Simulation summary

Task: estimate the r2SCAN+rVV10 result for K3La2CeTe6 (space group C2/m, monoclinic).
Answer: magnitude of ms(Ce) with SOC 1.03 μ_B and net spin magnetic moment including spin–orbit interaction 0.99 μB per formula unit

Task: estimate the r2SCAN+U result for CsSr2NpO5 (space group Immm, orthorhombic).
Answer: magnitude of ms(Np) with SOC 1.72 μ_B

Task: estimate the r²SCAN result for Ta2Cr4Zn3N3 (space group C2/c, monoclinic).
Answer: magnitude of ms(Ta) with SOC 0.26 μ_B and magnitude of ms(Cr) with SOC 1.76 μ_B

Q: What does r²SCAN give for Pu2TcIn (space group P4/mmm, tetragonal)?
A: The magnitude of ms(Pu) with SOC is 4.67 μ_B and the magnitude of ms(Tc) with SOC is 1.20 μ_B.

Task: estimate the r²SCAN result for YbFe6Ga6 (space group Immm, orthorhombic).
Answer: magnitude of ms(Yb) with SOC 0.29 μ_B, magnitude of ms(Fe) with SOC 2.34 μ_B and net spin magnetic moment including spin–orbit interaction 12.30 μB per formula unit

Task: estimate the r2SCAN+rVV10 result for BaCmAgPo3 (space group Cmcm, orthorhombic).
Answer: absolute local spin moment on curium including SOC 6.70 μ_B

Q: What does r2SCAN+U+rVV10 give for Na2CrSnBr6 (space group P1, triclinic)?
A: The magnitude of ms(Cr) with SOC is 3.59 μ_B.

Q: What does r2SCAN+rVV10 give for Na2CeAcS4 (space group P2/m, monoclinic)?
A: The magnitude of ms(Ce) with SOC is 0.98 μ_B and the net spin magnetic moment including spin–orbit interaction is 0.99 μB per formula unit.

Q: What does r²SCAN give for Ce6PuCoSn2 (space group Fm-3m, cubic)?
A: The magnitude of ms(Ce) with SOC is 0.29 μ_B and the magnitude of ms(Co) with SOC is 0.37 μ_B.

Q: What does r²SCAN give for WFe2Ni9 (space group P4/mmm, tetragonal)?
A: The magnitude of ms(Fe) with SOC is 3.25 μ_B.

Q: What does r²SCAN give for Eu2Pt7 (space group P6_3/mmc, hexagonal)?
A: The magnitude of ms(Eu) with SOC is 6.64 μ_B and the net spin magnetic moment including spin–orbit interaction is 13.34 μB per formula unit.

Task: estimate the r2SCAN+U+rVV10 result for BaHgMnBr4 (space group P2_1/m, monoclinic).
Answer: magnitude of ms(Mn) with SOC 4.38 μ_B

Task: estimate the r²SCAN result for U5Ge4 (space group P63/mcm).
Answer: magnitude of ms(Ge) with SOC 0.12 μ_B and net spin magnetic moment including spin–orbit interaction 14.38 μB per formula unit

Q: What does r2SCAN+rVV10 give for CsRbReO4 (space group I-4, tetragonal)?
A: The magnitude of ms(Re) with SOC is 0.27 μ_B.

Q: What does r2SCAN+rVV10 give for MnIrO6 (space group C2)?
A: The magnitude of ms(Mn) with SOC is 2.20 μ_B, the magnitude of ms(Ir) with SOC is 0.27 μ_B and the magnitude of ms(O) with SOC is 0.16 μ_B.

Q: What does r2SCAN+U give for Li2Fe3SbO8 (space group P6_3mc, hexagonal)?
A: The magnitude of ms(Fe) with SOC is 3.94 μ_B.

Task: estimate the r²SCAN result for RbK2PuO5 (space group Immm, orthorhombic).
Answer: magnitude of ms(Pu) with SOC 1.02 μ_B

Task: estimate the r2SCAN+U+rVV10 result for Tl2CrCl6 (space group Fm-3m, cubic).
Answer: magnitude of ms(Cr) with SOC 2.45 μ_B and net spin magnetic moment including spin–orbit interaction 2.00 μB per formula unit

Q: What does r²SCAN give for Ra2Ag5AmS6 (space group C2/m, monoclinic)?
A: The magnitude of ms(Am) with SOC is 5.69 μ_B and the net spin magnetic moment including spin–orbit interaction is 5.84 μB per formula unit.

Task: estimate the r²SCAN result for BiAlRhO6 (space group P-31c, trigonal).
Answer: magnitude of ms(Rh) with SOC 0.45 μ_B and net spin magnetic moment including spin–orbit interaction 0.99 μB per formula unit

Task: estimate the r2SCAN+U result for CuNi2TeO6 (space group P1, triclinic).
Answer: magnitude of ms(Cu) with SOC 0.68 μ_B, magnitude of ms(Ni) with SOC 1.67 μ_B and net spin magnetic moment including spin–orbit interaction 1.00 μB per formula unit

Task: estimate the r2SCAN+U+rVV10 result for Cu2PuO6 (space group P-1, triclinic).
Answer: magnitude of ms(Pu) with SOC 0.95 μ_B

Task: estimate the r2SCAN+rVV10 result for Li2UI6 (space group P-31c).
Answer: magnitude of ms(U) with SOC 1.96 μ_B

Task: estimate the r²SCAN result for Fe2Rh3Ir5 (space group C2/m).
Answer: magnitude of ms(Fe) with SOC 3.23 μ_B

Task: estimate the r²SCAN result for K4PtO4 (space group I4/m, tetragonal).
Answer: magnitude of ms(Pt) with SOC 0.58 μ_B, magnitude of ms(O) with SOC 0.22 μ_B and net spin magnetic moment including spin–orbit interaction 1.75 μB per formula unit

Q: What does r2SCAN+rVV10 give for Am2AtBr3 (space group P6_3mc, hexagonal)?
A: The magnitude of ms(Am) with SOC is 6.45 μ_B and the net spin magnetic moment including spin–orbit interaction is 13.74 μB per formula unit.

Q: What does r2SCAN+rVV10 give for PbInNpBr6 (space group P-31c, trigonal)?
A: The magnitude of ms(Np) with SOC is 3.63 μ_B.

Task: estimate the r2SCAN+U result for NiSnTeO6 (space group P-31c, trigonal).
Answer: magnitude of ms(Ni) with SOC 1.69 μ_B

Q: What does r²SCAN give for Ni5Pt (space group P4/mmm)?
A: The magnitude of ms(Ni) with SOC is 0.84 μ_B, the magnitude of ms(Pt) with SOC is 0.28 μ_B and the net spin magnetic moment including spin–orbit interaction is 4.12 μB per formula unit.

Q: What does r²SCAN give for TiAgAu2 (space group P4/mmm)?
A: The magnitude of ms(Ti) with SOC is 0.74 μ_B and the net spin magnetic moment including spin–orbit interaction is 0.96 μB per formula unit.

Task: estimate the r²SCAN result for Na2YHgF8 (space group P-1, triclinic).
Answer: magnitude of ms(Hg) with SOC 0.32 μ_B

Task: estimate the r²SCAN result for RbPuWO6 (space group Imma).
Answer: magnitude of ms(Pu) with SOC 2.52 μ_B